r2SCAN+D3(BJ) run on CsIO₆Ti(112̄0) surface (P312, trigonal), 5.2 Å thick film finished: surface energy γ = 0.63 J/m^2
r²SCAN run on OSc₂(112̄0) surface (P3̄m1, trigonal), 4.8 Å thick film finished: surface energy γ = 1.33 J/m^2
r²SCAN run on Cd₂HgTe₃(010) surface (Pmn2₁, orthorhombic), 13.8 Å thick film finished: surface energy γ = 0.15 J/m^2
PET-OMat-S+D3(BJ) (machine-learned potential) run on Cd₄S₅Zn(112̄0) surface (R3m, rhombohedral), 8.1 Å thick film finished: surface energy γ = 0.53 J/m^2